DFT results

Q: What does PBEsol give for AuBiZr₂O₆ [P4/mmm, no. 123] (at 6 GPa)?
A: The cell length a is 3.975 angstrom, the c-axis lattice parameter is 8.311 angstrom, the ρ is 8.655 g/cm3, the mean distance to the closest neighbouring atom is 2.174 angstrom, the min. Zr–1NN distance is 2.024 angstrom and the longest Zr–neighbour distance in the first coordination sphere is 2.104 angstrom.

Q: What does PBEsol give for Ti₃VO₈ [Cmmm, no. 65] (+2.4% biaxial strain in the (100) plane)?
A: The largest local magnetic moment (spin contribution) is 0.848 μB, the strain energy Es is 19.94 meV atom⁻¹ and the avg. in-plane stress (+ = tension) is 12.77 GPa.

Q: What does r2SCAN+D3(BJ) give for ordered Zr₀.₈Hf₀.₂Se₂ [Immm, no. 71] (remark: doubtful: it includes the strain energy of another functional's geometry)?
A: The formation energy from the elements is -1.2 eV atom⁻¹.

Q: What does HSE06@PBE give for ordered GaTe₀.₂₅Se₀.₇₅ [P3̄m1, no. 164] (+4.5% shear strain between [11-20] and [0001])?
A: The computed band-gap energy is 1.3 eV.

Q: What does r2SCAN+D3(BJ) give for InGa₃Se₂S₂ [P3m1, no. 156] (remark: doubtful: it includes the strain energy of another functional's geometry)?
A: The formation energy from the elements is -0.7 eV atom⁻¹.

Q: What does revPBE+SOC give for rock-salt AgF [Fm3̄m, no. 225]?
A: The Fermi velocity averaged over the Fermi surface is 2.053 10⁵ m/s.

Q: What does r2SCAN+rVV10 give for TaMoS₂Te₂ [P3m1, no. 156] (at 1 GPa)?
A: The D(E) averaged from about 0.2 eV below to about 0.2 eV above EF is 0.571 states/eV per atom.

Task: estimate the PBE result for an atomically thin sheet of Sb₂OTe₂ (+1.5% biaxial strain in its plane).
Answer: electron effective mass m* 0.85 m_e

Task: estimate the PBE+D3(BJ) result for rock-salt SnP [Fm3̄m, no. 225] (+4.5% uniaxial strain along [001], other dimensions held).
Answer: D(E) averaged from about 0.2 eV below to about 0.2 eV above EF 0.346 states/eV per atom, Fermi velocity averaged over the Fermi surface 12.76 10⁵ m/s, strain energy Es 20.67 meV atom⁻¹ and σ (uniaxial, tension positive) 6.285 GPa

Task: estimate the PBE result for CaCdZnTe₃ [P3m1, no. 156].
Answer: electron effective mass m* 0.10 m_e

Experimentally, SiO2 (P3221) has a formation enthalpy of -910.94 kJ/mol (alpha, 298 K).
Task: estimate the PBE result for α-quartz SiO₂ [P3₂21, no. 154] (remark: doubtful: it includes the strain energy of another functional's geometry).
Answer: formation energy from the elements -2.8 eV atom⁻¹

Task: estimate the LDA result for Ti₃S₂Se₂Te₂ [C2/m, no. 12] (on the lattice of Hf3S2Se2Te2) (remark: doubtful).
Answer: D(E) averaged from about 0.2 eV below to about 0.2 eV above EF 0.355 states/eV per atom